Simulation summary

[HSE06 hybrid DFT] monoclinic ZrO2 (P21/c), N on O's site next to Y on Zr's site, charge +3, spin 1/2, on the O site with 3 Zr at a mean 2.09 Å, about C1 symmetry, nucleus: Zr with 7 O at 2.02 to 2.31 Å and 1 N at 2.62 Å, 2.62 Å from the atom with the most spin (remark: the isotropic part lacks core polarization): anisotropic component (A∥ − A_iso)/2 of the ⁹¹Zr hyperfine tensor = -1.06 MHz
[PBEsol on HSE06 geometries] HfZrO4 (Pc), C(O)-Ta(Hf) associate, polar orthorhombic phase, Hf and Zr in alternate (001) planes, charge 0, spin 1/2, on the O site with 2 Hf and 1 Zr at a mean 2.11 Å, about C1 symmetry, nucleus: Zr with 6 O at 2.04 to 2.30 Å and 1 C at 2.26 Å, 2.26 Å from the atom with the most spin (remark: hardly checked against measurements for such a metal; this charge is never the stable one; the isotropic part lacks core polarization): anisotropic component (A∥ − A_iso)/2 of the ⁹¹Zr hyperfine tensor = -1.47 MHz